Computed values

Q: What does r2SCAN give for Re (P63/mmc) (under uniaxial tension along [2-1-10], all other stress components relaxed) (remark: in r2SCAN the structure is unstable, or nearly so, even before it's strained; the structure may change to another form before the highest stress)?
A: The lateral strain in the [0001] direction at 8.1% elongation is -2.5 %, the lateral strain in the [0001] direction at 8.8% elongation is -2.9 %, the lateral strain in the [0001] direction at 10% elongation is -3.2 %, the lateral strain in the [0001] direction at 12.5% elongation is -3.9 %, the lateral strain in the [0001] direction at 14.2% elongation is -4.4 % and the lateral strain in the [0001] direction at 15% elongation is -4.6 %.

Q: What does r2SCAN give for SiO2 (P41212) (α-cristobalite type, uniaxial-stress tension in the [110] direction, remaining stresses relaxed) (remark: the structure may change to another form before the highest stress; past the first instability in r2SCAN)?
A: The lateral strain in the [001] direction at 22.5% elongation is 0.6 %, the lateral strain in the [001] direction at 25% elongation is -0.2 %, the lateral strain in the [001] direction at 27.5% elongation is -0.9 %, the lateral strain in the [001] direction at 30% elongation is -1.6 %, the lateral strain in the [001] direction at 32.5% elongation is -2.3 % and the lateral strain in the [001] direction at 35% elongation is -2.8 %.

Q: What does r2SCAN give for TiO2 (P42/mnm) (rutile-type, [001] uniaxial tension, all other stress components relaxed) (remark: past the first instability in r2SCAN)?
A: The transverse strain perpendicular to the loading direction and to [100] at 15% tensile strain is -4.6 %, the transverse strain perpendicular to the loading direction and to [100] at 17.5% tensile strain is -5.1 %, the transverse strain perpendicular to the loading direction and to [100] at 20% tensile strain is -5.6 %, the transverse strain perpendicular to the loading direction and to [100] at 22.5% tensile strain is -6.1 %, the transverse strain perpendicular to the loading direction and to [100] at 25% tensile strain is -6.5 % and the transverse strain perpendicular to the loading direction and to [100] at 27.5% tensile strain is -6.9 %.

Q: What does r2SCAN give for Ru (Fm-3m) (tensile axis [100], superimposed isotropic tension held at 2 GPa, remaining stresses relaxed, with the hydrostatically expanded crystal as the stress and strain reference)?
A: The lateral strain in the [010] direction at 1% elongation is -0.3 %, the lateral strain in the [010] direction at 2.5% elongation is -0.8 % and the lateral strain in the [010] direction at 5% elongation is -1.5 %.

Q: What does r2SCAN give for an ordered alloy with Hf substituting for 1 of 8 Ti atoms in TiN (Fm-3m) (neutral Ti7HfN8 cell of symmetry Fm-3m, in tension along [100], other stresses relaxed)?
A: The transverse strain perpendicular to the loading direction and to [010] at 1% tensile strain is -0.2 %, the transverse strain perpendicular to the loading direction and to [010] at 2.5% tensile strain is -0.4 %, the transverse strain perpendicular to the loading direction and to [010] at 5% tensile strain is -0.8 %, the transverse strain perpendicular to the loading direction and to [010] at 7.5% tensile strain is -1.1 %, the transverse strain perpendicular to the loading direction and to [010] at 10% tensile strain is -1.4 % and the transverse strain perpendicular to the loading direction and to [010] at 12.5% tensile strain is -1.8 %.

Task: estimate the r2SCAN result for ZrBaO3 (Pm-3m) (cubic perovskite, uniaxial tension along [111], lateral stresses relaxed) (remark: past the first instability in r2SCAN).
Answer: lateral strain in the [1-10] direction at 22.5% elongation -4.7 %, lateral strain in the [1-10] direction at 25% elongation -5.1 %, lateral strain in the [1-10] direction at 27.5% elongation -5.4 %, lateral strain in the [1-10] direction at 30% elongation -5.7 %, lateral strain in the [1-10] direction at 32.5% elongation -5.9 % and lateral strain in the [1-10] direction at 35% elongation -6.2 %

Q: What does r2SCAN give for an ordered alloy with Sn substituting for 1 of 16 Ge atoms in Ge (Fd-3m) (charge-neutral Ge15Sn cell with R3m symmetry, under [111] uniaxial tensile stress, remaining stresses zero)?
A: The transverse strain perpendicular to the loading direction and to [1-10] at 1% tensile strain is -0.1 %, the transverse strain perpendicular to the loading direction and to [1-10] at 2.5% tensile strain is -0.3 %, the transverse strain perpendicular to the loading direction and to [1-10] at 5% tensile strain is -0.6 %, the transverse strain perpendicular to the loading direction and to [1-10] at 7.5% tensile strain is -0.8 %, the transverse strain perpendicular to the loading direction and to [1-10] at 10% tensile strain is -0.9 % and the transverse strain perpendicular to the loading direction and to [1-10] at 12.5% tensile strain is -1.1 %.

Q: What does r2SCAN give for ZnSe (F-43m) (under uniaxial tension along [110], all other stress components relaxed)?
A: The transverse strain perpendicular to the loading direction and to [001] at 30% tensile strain is 1.2 %, the transverse strain perpendicular to the loading direction and to [001] at 32.5% tensile strain is 0.9 % and the transverse strain perpendicular to the loading direction and to [001] at 35% tensile strain is 0.4 %.

Task: estimate the r2SCAN result for SrF2 (Fm-3m) (fluorite lattice, pulled along [111], free to deform laterally and in shear).
Answer: transverse strain perpendicular to the loading direction and to [1-10] at 15% tensile strain -3.5 %, transverse strain perpendicular to the loading direction and to [1-10] at 17.5% tensile strain -3.8 % and transverse strain perpendicular to the loading direction and to [1-10] at 20% tensile strain -4.1 %

Q: What does r2SCAN give for an ordered alloy with La substituting for 1 of 16 W atoms in W (Im-3m) (charge-neutral W15La cell with Pm-3m symmetry, uniaxial tensile loading along [100], all other stress components relaxed to zero)?
A: The lateral strain in the [010] direction at 1% elongation is -0.3 %, the lateral strain in the [010] direction at 2.5% elongation is -0.6 %, the lateral strain in the [010] direction at 5% elongation is -1.3 %, the lateral strain in the [010] direction at 7.5% elongation is -1.9 %, the lateral strain in the [010] direction at 10% elongation is -2.6 % and the lateral strain in the [010] direction at 12.5% elongation is -3.4 %.

Q: What does r2SCAN give for TiSi2 (Cmcm) (C49-type, a < c < b, tensile loading in the [001] direction, all other stress components zero) (remark: past the first instability in r2SCAN)?
A: The lateral strain in the [100] direction at 15% elongation is -3.9 %, the lateral strain in the [100] direction at 17.5% elongation is -4.7 %, the lateral strain in the [100] direction at 20% elongation is -5.5 % and the lateral strain in the [100] direction at 22.5% elongation is -6.8 %.

Task: estimate the r2SCAN result for WC (P-6m2) (WC-type structure, under a constant hydrostatic pressure of 8 GPa, in tension along [2-1-10], other stresses relaxed, stress and strain counted from the hydrostatic state).
Answer: transverse strain perpendicular to the loading direction and to [0001] at 1% tensile strain -0.3 %, transverse strain perpendicular to the loading direction and to [0001] at 2.5% tensile strain -0.8 %, transverse strain perpendicular to the loading direction and to [0001] at 5% tensile strain -1.6 %, transverse strain perpendicular to the loading direction and to [0001] at 7.5% tensile strain -2.3 %, transverse strain perpendicular to the loading direction and to [0001] at 10% tensile strain -3.0 % and transverse strain perpendicular to the loading direction and to [0001] at 12.5% tensile strain -3.8 %

Q: What does r2SCAN give for an ordered alloy with P substituting for 1 of 16 Cu atoms in Cu (Fm-3m) (charge-neutral Cu15P supercell (Im-3m) under uniaxial tensile stress along [110])?
A: The transverse strain perpendicular to the loading direction and to [001] at 10% tensile strain is 3.0 %.

Q: What does r2SCAN give for SnBaO3 (Pm-3m) (cubic perovskite, uniaxial tension along [100], lateral stresses relaxed)?
A: The lateral strain in the [010] direction at 1% elongation is -0.2 %, the lateral strain in the [010] direction at 2.5% elongation is -0.6 % and the lateral strain in the [010] direction at 5% elongation is -1.1 %.

Q: What does r2SCAN give for ZnS (P63mc) (WZ, [10-10] tension, other σ_ij = 0)?
A: The transverse strain perpendicular to the loading direction and to [-12-10] at 1% tensile strain is -0.2 %, the transverse strain perpendicular to the loading direction and to [-12-10] at 2.5% tensile strain is -0.5 %, the transverse strain perpendicular to the loading direction and to [-12-10] at 5% tensile strain is -1.0 %, the transverse strain perpendicular to the loading direction and to [-12-10] at 7.5% tensile strain is -1.6 %, the transverse strain perpendicular to the loading direction and to [-12-10] at 10% tensile strain is -2.2 % and the transverse strain perpendicular to the loading direction and to [-12-10] at 12.5% tensile strain is -2.7 %.

Q: What does r2SCAN give for PtAl2 (Fm-3m) (fluorite-type structure, under a constant hydrostatic pressure of 8 GPa, in tension along [100], other stresses relaxed, stress and strain counted from the hydrostatic state) (remark: past the first instability in r2SCAN)?
A: The lateral strain in the [010] direction at 10% elongation is -3.9 %, the lateral strain in the [010] direction at 12.5% elongation is -4.9 %, the lateral strain in the [010] direction at 15% elongation is -5.8 %, the lateral strain in the [010] direction at 17.5% elongation is -6.6 %, the lateral strain in the [010] direction at 20% elongation is -7.4 % and the lateral strain in the [010] direction at 22.5% elongation is -8.1 %.

Task: estimate the r2SCAN result for an ordered alloy with Ir substituting for 1 of 16 Mo atoms in Mo (Im-3m) (charge-neutral Mo15Ir cell with Pm-3m symmetry, uniaxial tensile loading along [100], all other stress components relaxed to zero).
Answer: lateral strain in the [010] direction at 12.5% elongation -3.7 %, lateral strain in the [010] direction at 13.8% elongation -4.2 % and lateral strain in the [010] direction at 15% elongation -4.8 %

Task: estimate the r2SCAN result for HfC (Fm-3m) (under uniaxial tension along [110], all other stress components relaxed).
Answer: transverse strain perpendicular to the loading direction and to [001] at 1% tensile strain -0.2 %, transverse strain perpendicular to the loading direction and to [001] at 2.5% tensile strain -0.6 %, transverse strain perpendicular to the loading direction and to [001] at 5% tensile strain -0.9 %, transverse strain perpendicular to the loading direction and to [001] at 7.5% tensile strain -1.3 %, transverse strain perpendicular to the loading direction and to [001] at 10% tensile strain -1.6 % and transverse strain perpendicular to the loading direction and to [001] at 12.5% tensile strain -1.8 %

Q: What does r2SCAN give for Pd2Si (P-62m) (structure type Fe2P, tensile axis ∥ [10-10], other σ_ij = 0) (remark: past the first instability in r2SCAN)?
A: The lateral strain in the [-12-10] direction at 35% elongation is -2.0 %, the lateral strain in the [-12-10] direction at 37.5% elongation is -2.4 %, the lateral strain in the [-12-10] direction at 40% elongation is -2.8 %, the lateral strain in the [-12-10] direction at 42.5% elongation is -3.0 %, the lateral strain in the [-12-10] direction at 45% elongation is -3.2 % and the lateral strain in the [-12-10] direction at 47.5% elongation is -3.3 %.

Q: What does r2SCAN give for NbN (Fm-3m) (under uniaxial tension along [211], all other stress components relaxed) (remark: in r2SCAN the structure is unstable, or nearly so, even before it's strained)?
A: The transverse strain perpendicular to the loading direction and to [01-1] at 27.5% tensile strain is -9.9 %.

Task: estimate the r2SCAN result for GaN (F-43m) (in tension along [100], other stresses relaxed).
Answer: transverse strain perpendicular to the loading direction and to [010] at 30% tensile strain -5.3 % and transverse strain perpendicular to the loading direction and to [010] at 32.5% tensile strain -5.4 %

Task: estimate the r2SCAN result for InP (P63mc) (WZ, [10-10] tension, other σ_ij = 0).
Answer: transverse strain perpendicular to the loading direction and to [-12-10] at 1% tensile strain -0.2 %, transverse strain perpendicular to the loading direction and to [-12-10] at 2.5% tensile strain -0.5 %, transverse strain perpendicular to the loading direction and to [-12-10] at 5% tensile strain -0.9 %, transverse strain perpendicular to the loading direction and to [-12-10] at 7.5% tensile strain -1.5 %, transverse strain perpendicular to the loading direction and to [-12-10] at 10% tensile strain -2.0 % and transverse strain perpendicular to the loading direction and to [-12-10] at 12.5% tensile strain -2.5 %

Q: What does r2SCAN give for ScAl3 (Pm-3m) (L1_2, 4 GPa constant pressure, tensile load along [100], other stress components relaxed, stress and strain referenced to the state under pressure) (remark: past the first instability in r2SCAN)?
A: The lateral strain in the [010] direction at 30% elongation is -3.8 %, the lateral strain in the [010] direction at 32.5% elongation is -4.0 % and the lateral strain in the [010] direction at 35% elongation is -4.4 %.

Q: What does r2SCAN give for SiC (F-43m) (compression ∥ [110], all other σ_ij = 0) (remark: past the first instability in r2SCAN)?
A: The transverse strain along [001] at 24% compressive strain is 6.8 %.

Task: estimate the r2SCAN result for Mo3Si (Pm-3n) (structure type Cr3Si, tensile axis ∥ [110], other σ_ij = 0) (remark: past the first instability in r2SCAN).
Answer: lateral strain in the [001] direction at 20% elongation -3.6 %, lateral strain in the [001] direction at 22.5% elongation -4.0 %, lateral strain in the [001] direction at 25% elongation -4.5 %, lateral strain in the [001] direction at 27.5% elongation -4.9 %, lateral strain in the [001] direction at 30% elongation -5.2 % and lateral strain in the [001] direction at 32.5% elongation -5.6 %

Task: estimate the r2SCAN result for ZnO (P63mc) (wurtzite-type, compressed along [10-10] with transverse and shear stresses relaxed to zero).
Answer: transverse strain along [-12-10] at 12% compressive strain 7.1 %, transverse strain along [-12-10] at 14% compressive strain 8.7 %, transverse strain along [-12-10] at 16% compressive strain 10.6 % and transverse strain along [-12-10] at 18% compressive strain 12.9 %

Q: What does r2SCAN give for TaKO3 (Pm-3m) (cubic perovskite, uniaxial tension along [111], lateral stresses relaxed) (remark: run without spin, though a magnetic state lies lower at the highest stress; past the first instability in r2SCAN)?
A: The transverse strain perpendicular to the loading direction and to [1-10] at 45% tensile strain is -6.4 %, the transverse strain perpendicular to the loading direction and to [1-10] at 47.5% tensile strain is -6.5 %, the transverse strain perpendicular to the loading direction and to [1-10] at 50% tensile strain is -6.7 %, the transverse strain perpendicular to the loading direction and to [1-10] at 52.5% tensile strain is -6.8 %, the transverse strain perpendicular to the loading direction and to [1-10] at 55% tensile strain is -6.9 % and the transverse strain perpendicular to the loading direction and to [1-10] at 57.5% tensile strain is -7.2 %.

Q: What does r2SCAN give for Ni3Si (Pm-3m) (L12 structure, in tension along [100], other stresses relaxed) (remark: run without spin, though a magnetic state lies lower at the highest stress; past the first instability in r2SCAN)?
A: The transverse strain perpendicular to the loading direction and to [010] at 35% tensile strain is -5.6 %.

Q: What does r2SCAN give for ZrC (Fm-3m) (under uniaxial tension along [111], all other stress components relaxed) (remark: past the first instability in r2SCAN)?
A: The transverse strain perpendicular to the loading direction and to [1-10] at 17.5% tensile strain is -2.4 %, the transverse strain perpendicular to the loading direction and to [1-10] at 20% tensile strain is -2.7 %, the transverse strain perpendicular to the loading direction and to [1-10] at 22.5% tensile strain is -2.9 %, the transverse strain perpendicular to the loading direction and to [1-10] at 25% tensile strain is -3.2 %, the transverse strain perpendicular to the loading direction and to [1-10] at 27.5% tensile strain is -3.5 % and the transverse strain perpendicular to the loading direction and to [1-10] at 30% tensile strain is -3.7 %.

Task: estimate the r2SCAN result for BAs (F-43m) (under a constant hydrostatic tension of 2 GPa, in tension along [100], other stresses relaxed, stress and strain counted from the hydrostatic state).
Answer: lateral strain in the [010] direction at 1% elongation -0.2 %, lateral strain in the [010] direction at 2.5% elongation -0.4 %, lateral strain in the [010] direction at 5% elongation -0.7 %, lateral strain in the [010] direction at 7.5% elongation -0.9 %, lateral strain in the [010] direction at 10% elongation -1.1 % and lateral strain in the [010] direction at 12.5% elongation -1.2 %

Q: What does PBEsol give for Co (P63/mmc) (pulled along [0001] under a steady isostatic pressure of 8 GPa, otherwise free to deform, stress and strain zeroed after pressurization) (remark: past the first instability in PBEsol)?
A: The lateral strain in the [2-1-10] direction at 12.5% elongation is -2.0 %, the lateral strain in the [2-1-10] direction at 15% elongation is -2.3 %, the lateral strain in the [2-1-10] direction at 17.5% elongation is -2.6 %, the lateral strain in the [2-1-10] direction at 20% elongation is -2.8 %, the lateral strain in the [2-1-10] direction at 22.5% elongation is -3.1 % and the lateral strain in the [2-1-10] direction at 25% elongation is -3.3 %.

Q: What does r2SCAN give for RuO2 (P42/mnm) (rutile-type, [100] uniaxial tension, all other stress components relaxed) (remark: run without spin, though a magnetic state lies lower at the highest stress)?
A: The transverse strain perpendicular to the loading direction and to [010] at 15% tensile strain is -1.3 %.